Simulation summary

We ran DFT-PBEsol on the (1 1 0) surface of ScZrRuIr [F-43m, no. 216] (thickness t = 4.5 Å) and found that its γ_surf is 2.0 J m⁻². When Mn substituting for Mg in MgMoN2 [P63/mmc] (5.56% Mn) is calculated with PBEsol+DMFT, the maximum dynamically screened moment of a d shell in the paramagnetic state is 4.589 μ_B and the largest equal-time local magnetic moment of any d shell is 4.636 μ_B. When CuAuAg3 [C2/c, no. 15] is calculated with MACE-MPA-0 (machine-learned potential), the modulus of rigidity (Hill average) is 25.09 GPa, the Young's modulus (Voigt–Reuss–Hill average) is 69.31 GPa, the highest phonon frequency at q = 0 for the cell used in the calculation is 166.9 1/cm, the Poisson's ratio (Hill) is 0.381, the longitudinal wave velocity of the polycrystalline aggregate is 3.374 km s⁻¹ and the transverse elastic wave velocity in the polycrystal is 1.479 km s⁻¹. We ran DFT-PBEsol on the (100) surface of In4AlP4Sb [I-4m2] (6.3 Å film) and found that its density of states within about 0.2 eV of the Fermi energy is 0.119 states/eV per atom. When the (0 1 0) surface of SrAgAl2Si [Imm2, no. 44] (thickness t = 8.8 Å) is calculated with HSE12s (remark: doubtful: it includes the strain energy of another functional's geometry), the γ_surf is 0.9 J m⁻². When B substituting for N (site 4 of 4) in Ta3Nb4N7 [I4/mmm] (14.3% B) is calculated with r2SCAN-L, the density of states within about 0.4 eV of the Fermi energy is 0.401 states/eV per atom. We ran DFT (r2SCAN) on a neutral H interstitial defect in MgPt6Pd [Fm-3m, no. 225] (32-site supercell, all Δμ = 0 relative to the elemental phases) and found that its formation enthalpy is 0.5 eV. When TiAgAl2 [P4/mmm, no. 123] is calculated with SCAN, the density of states within about 0.4 eV of the Fermi energy is 0.462 states/eV per atom. When Ca2PdH4 [I4/mmm, no. 139] is calculated with PET-OMAD-S (machine-learned potential), the C11 is 92.25 GPa, the C12 is 25.62 GPa, the C13 is 29.47 GPa, the C33 is 82.17 GPa and the C44 is -4.68 GPa. We ran DFT-PBEsol on LaAuGe [P-6m2] and found that its density of states within about 0.4 eV of the Fermi energy is 0.671 states/eV per atom. We ran r2SCAN+rVV10 on Ge substituting for Ga in MgLaPd2Ga [I-4m2, no. 119] (1/5 substitution) and found that its ΔE_sub is 0.1 eV. When IrAu5 [P-1] is calculated with DFT-PBEsol (remark: doubtful: the k-mesh, or the interpolation on it, may be too coarse), the lattice constant a is 2.801 Å. We ran hybrid DFT (HSE06) on the (1 0 0) surface of Hf2Zn [I4/mmm, no. 139] (thickness t = 9.6 Å) and found that its workfunction is 3.6 eV. As measured, Ir (Fm-3m) has a band gap of 0 eV (fcc, a metal, no gap). We ran HSE03 on fcc Ir and found that its calculated bandgap is 0.0 eV. When the (10-10) surface of Na3Ba3PBi2 [P-62m, no. 189] (thickness t = 7.2 Å) is calculated with DFT (r2SCAN), the calculated bandgap is 0.4 eV. We ran HISS on the (0 1 0) surface of Ta3O7F [Cmmm, no. 65] (thickness t = 5.3 Å) and found that its CBM depth below vacuum is 2.8 eV. We ran DFT (r2SCAN) on vanadium substituting for W in hR24-WB3 [R-3m, no. 166] (V doping level: 12.5%) and found that its density of states within about 0.4 eV of the Fermi energy is 0.092 states/eV per atom. When C substituting for B (3-fold site) in UFe2B6 [Immm, no. 71] (1/18 substitution) is calculated with hybrid DFT (HSE06) (remark: doubtful: it includes the strain energy of another functional's geometry), the ΔE_sub is 1.0 eV. We ran DFT (r2SCAN) on the (11-20) surface of LiBa2CuP2 [P-6m2, no. 187] (thickness t = 8.6 Å) and found that its ionisation energy is 2.9 eV. When the neutral In vacancy (site 1 of 2) in CaIn2SnO6 [R3, no. 146] (30-site supercell, all Δμ = 0 relative to the elemental phases) is calculated with hybrid DFT (HSE06) (remark: doubtful: it includes the strain energy of another functional's geometry), the formation enthalpy is 8.8 eV. We ran PET-OMat-S (machine-learned potential) on MoCo8 [I4/mmm, no. 139] and found that its compression modulus is 177 GPa. We ran rev-vdW-DF2 on Sc substituting for Zr in ZrAl3 [C2/m] (1 in 8) and found that its density of states within about 0.4 eV of the Fermi energy is 0.262 states/eV per atom. We ran DFT (r2SCAN) on ordered MgSe0.25Te0.75 [Amm2, no. 38] and found that its electron effective mass is 0.24 mₑ. When a neutral In vacancy (site 5 of 6) in In6AlP4As3 [Cm] (42-atom cell, from the pure elements) is calculated with SevenNet-l3i5 (machine-learned potential), the formation enthalpy is 2.1 eV.